DFT results

r²SCAN+rVV10 with HSE06 band edges run on Al (110)/monolayer HfS2 junction (remark: this method failed a lab check: a barrier's change between two contacts, against spectra) finished: Schottky barrier height for electrons = 0.272 eV, Schottky barrier height for holes = 1.781 eV
r²SCAN+rVV10 run on Pt2Si3 (0001) [P63/mmc] covered by Ti2GaN (0001) [P63/mmc] finished: work of separation = 4.43 J m⁻², minimum distance across the interface d_min = 2.48 angstrom, CPD = 0.46 eV
r²SCAN+rVV10 with HSE06 band edges run on MoS2 (0001) [P63/mmc] on Bi2Se3O10 (110) [C2/c] finished: band offset VBM(MoS2) − VBM(Bi2Se3O10) = 2.23 eV
r2SCAN meta-GGA run on a-Si0.6La0.4O1.8 on monolayer WSe2 (remark: a learned potential made the glass; this method failed its lab check) finished: insulator mass density ρ = 4.076 g cm⁻³, electronic contribution to the insulator's dielectric constant = 2.962
r²SCAN+rVV10 run on RbHoO2 (0001) [R-3m] covered by NbO2 (100) [I41/a] finished: work of separation = 0.38 J m⁻², minimum distance across the interface d_min = 2.99 angstrom, interface dipole potential = 2.34 eV
r²SCAN with hybrid band edges run on a-Nb0.6Ta0.4O2.5 on 4H-SiC (remark: a learned potential made the glass; this method failed a lab check: barrier for electrons) finished: conduction band offset (CBO, Nb0.6Ta0.4O2.5 relative to 4H-SiC) = -0.304 eV
r²SCAN+rVV10 run on MoN (10-10) [P63mc] covered by LaOF (001) [P4/nmm] (remark: an idealized interface; this method failed its lab check) finished: inverse interface capacitance (electronic and ionic response) = 1.6 m²/F, relaxed-ion interfacial contribution to the equivalent oxide thickness = 0.6 angstrom
r²SCAN+rVV10 run on Ta2Se (001) [P4/nmm] covered by Hf2Ge (211) [I4/mcm] finished: work of separation = 1.03 J m⁻², minimum distance across the interface d_min = 2.57 angstrom, CPD = 0.54 eV